Compound & Space group & System & Method & Remark & Result & measured \\
\hline
Hf₃P₂S₃ & P6̄2m & +3.6% [112̄0] uniaxial strain, lateral dimensions fixed & PBE & - & near-Fermi-level density of states (DOS, window half-width ≈ 0.2 eV) 0.135 states/eV per atom & - \\
manganese silicide & P2₁3 & lattice parameters set to MnGe values & LDA & - & near-Fermi-level density of states (DOS, window half-width ≈ 0.2 eV) 0.426 states/eV per atom; spin polarisation in the vicinity of the Fermi level -37.90 %; largest local magnetic moment (spin contribution) 2.299 μ_B & unstrained MnSi (cubic B20, P213): ordered moment 0.4 μB (for Mn, helimagnetic ordered state) \\
PtSb & P6₃/mmc & initialized in the wurtzite phase & PBEsol & doubtful & near-Fermi-level density of states (DOS, window half-width ≈ 0.2 eV) 0.617 states/eV per atom; Fermi velocity averaged over the Fermi surface 7.008 10⁵ m/s & - \\
CuIn₂SnO₆ & P6̄m2 & - & PBEsol & - & near-Fermi-level density of states (DOS, window half-width ≈ 0.2 eV) 0.254 states/eV per atom; spin polarisation in the vicinity of the Fermi level 65.35 %; largest local magnetic moment (spin contribution) 0.537 μ_B & - \\
NbSSe & - & atomically thin sheet & PBE & - & near-Fermi-level density of states (DOS, window half-width ≈ 0.2 eV) 0.935 states/eV per atom; mean in-plane stiffness (2D Young's modulus) 84.37 N/m & - \\
ZnCu & P4mm & lattice parameters set to MgCu values & r2SCAN & doubtful & near-Fermi-level density of states (DOS, window half-width ≈ 0.2 eV) 0.283 states/eV per atom & - \\
MnPtTe₂ & Pmma & +2% [100] uniaxial strain, lateral dimensions fixed & r2SCAN & doubtful: it relaxed to a cell whose proportions differ from the given one's by over 8% & near-Fermi-level density of states (DOS, window half-width ≈ 0.2 eV) 0.541 states/eV per atom; spin polarisation in the vicinity of the Fermi level -4.36 %; largest local magnetic moment (spin contribution) 4.298 μ_B; strain-induced change in total energy 1.579 meV/atom; σ_uniaxial (tensile > 0) 1.168 GPa & - \\
ScTiC2 & R-3m & -2% uniaxial strain along [0001] & PBE & - & near-Fermi-level density of states (DOS, window half-width ≈ 0.2 eV) 0.454 states/eV per atom; Fermi velocity averaged over the Fermi surface 5.540 10⁵ m/s; strain-induced change in total energy 3.582 meV/atom; σ_uniaxial (tensile > 0) -5.003 GPa & - \\
Heusler Ru₂TiSn & - & lattice parameters set to Ru₂FeSn values & LDA & - & near-Fermi-level density of states (DOS, window half-width ≈ 0.2 eV) 0.093 states/eV per atom & - \\
Ag2Cu2SeTe & P4mm & on the lattice of Na2Cu2SeTe & WC & - & near-Fermi-level density of states (DOS, window half-width ≈ 0.2 eV) 0.145 states/eV per atom & - \\
NiCuAl₄ & P4/mmm & - & PBEsol & - & near-Fermi-level density of states (DOS, window half-width ≈ 0.2 eV) 0.365 states/eV per atom & - \\
NbSe2 & - & sheet, +2% uniaxial strain along a shortest lattice vector & GFN1-xTB (tight binding) & - & near-Fermi-level density of states (DOS, window half-width ≈ 0.2 eV) 1.231 states/eV per atom; strain-induced change in total energy 0.736 meV/atom; uniaxial stress (tension positive) 0.489 N/m & - \\
CuAuO₂ & R3̄m & pressure: 4 GPa & r2SCAN & - & near-Fermi-level density of states (DOS, window half-width ≈ 0.2 eV) 0.294 states/eV per atom; Fermi velocity averaged over the Fermi surface 3.896 10⁵ m/s; spin polarisation in the vicinity of the Fermi level -4.07 %; largest local magnetic moment (spin contribution) 0.841 μ_B & - \\
TeMoO₆ & P4/mmm & pressure: 5 GPa & PBEsol & doubtful & near-Fermi-level density of states (DOS, window half-width ≈ 0.2 eV) 0.077 states/eV per atom & - \\
LuIn₃ & Pm3̄m & - & rev-vdW-DF2 & - & near-Fermi-level density of states (DOS, window half-width ≈ 0.2 eV) 0.412 states/eV per atom & - \\
CaCuOSe & Cmcm & - & PBEsol & - & near-Fermi-level density of states (DOS, window half-width ≈ 0.2 eV) 0.406 states/eV per atom & - \\
PtNi₃GeSi₃ & Pm & +2% (001) biaxial strain, out-of-plane dimension fixed & PBE & - & near-Fermi-level density of states (DOS, window half-width ≈ 0.2 eV) 0.297 states/eV per atom & - \\
CrTi₂VC₄ & C2/m & ε_biax = +1.6% in the (100) plane & PBEsol & - & near-Fermi-level density of states (DOS, window half-width ≈ 0.2 eV) 0.497 states/eV per atom; strain-induced change in total energy 8.639 meV/atom; direction-averaged in-plane stress σip (positive for tension) 9.232 GPa & - \\
Sb₃Se₂S & P3̄m1 & - & LDA & doubtful & near-Fermi-level density of states (DOS, window half-width ≈ 0.2 eV) 0.452 states/eV per atom & - \\
TaWSe₂Te₂ & P6̄m2 & - & PBE & - & near-Fermi-level density of states (DOS, window half-width ≈ 0.2 eV) 0.523 states/eV per atom & - \\
YHfC₄ & Pmmm & +1% (001) biaxial strain, out-of-plane dimension fixed & PBEsol & - & near-Fermi-level density of states (DOS, window half-width ≈ 0.2 eV) 0.208 states/eV per atom; strain-induced change in total energy 3.890 meV/atom; direction-averaged in-plane stress σip (positive for tension) 6.195 GPa & - \\
InSbTe3 & R3m & - & PBE+D3(BJ) & doubtful & near-Fermi-level density of states (DOS, window half-width ≈ 0.2 eV) 0.170 states/eV per atom; free-carrier plasma energy in the ab plane 1.477 eV & - \\
ordered TiGaSn₀.₅Ge₀.₅ & P4mm & - & PBE & - & near-Fermi-level density of states (DOS, window half-width ≈ 0.2 eV) 0.642 states/eV per atom & - \\
L12 Pt3In & Pm-3m & - & r2SCAN & - & near-Fermi-level density of states (DOS, window half-width ≈ 0.2 eV) 0.739 states/eV per atom; Fermi velocity averaged over the Fermi surface 4.093 10⁵ m/s & - \\
SrCaNbZrO₆ & F4̄3m & - & PBEsol & - & near-Fermi-level density of states (DOS, window half-width ≈ 0.2 eV) 0.203 states/eV per atom & - \\
TaTiRe₂ & P2/m & ε_biax = -1.5% in the (001) plane & PBE & - & near-Fermi-level density of states (DOS, window half-width ≈ 0.2 eV) 0.495 states/eV per atom; strain-induced change in total energy 9.003 meV/atom; direction-averaged in-plane stress σip (positive for tension) -6.023 GPa & - \\
Pt₃SSe₅ & R3 & - & PBE+D3(BJ) & doubtful & near-Fermi-level density of states (DOS, window half-width ≈ 0.2 eV) 0.203 states/eV per atom & - \\
CsCl-type AlRu & - & - & MS2 & - & near-Fermi-level density of states (DOS, window half-width ≈ 0.2 eV) 0.779 states/eV per atom; Fermi velocity averaged over the Fermi surface 5.608 10⁵ m/s & - \\
NbWSe₂Te₂ & P3m1 & ε_biax = -1.5% in the (0001) plane & r2SCAN+rVV10 & - & near-Fermi-level density of states (DOS, window half-width ≈ 0.2 eV) 0.539 states/eV per atom & - \\
TaW₆ & C2/m & -3.6% (001) biaxial strain, out-of-plane dimension fixed & AM05 & doubtful: the k-mesh, or the interpolation on it, may be too coarse & near-Fermi-level density of states (DOS, window half-width ≈ 0.2 eV) 0.389 states/eV per atom & - \\
CsCl-type NiGa & - & - & PBEsol & - & near-Fermi-level density of states (DOS, window half-width ≈ 0.2 eV) 0.428 states/eV per atom; shear modulus (VRH average) 49.59 GPa; Hill-averaged Young's modulus 136.2 GPa; second-order elastic constant C11 204.5 GPa; second-order elastic constant C12 167.1 GPa; second-order elastic constant C44 92.98 GPa & - \\
MnNiPI & P3m1 & lattice parameters set to MnZnPI values & PBE & - & near-Fermi-level density of states (DOS, window half-width ≈ 0.2 eV) 0.652 states/eV per atom; Fermi velocity averaged over the Fermi surface 2.842 10⁵ m/s; spin polarisation in the vicinity of the Fermi level 9.22 %; largest local magnetic moment (spin contribution) 4.008 μ_B & - \\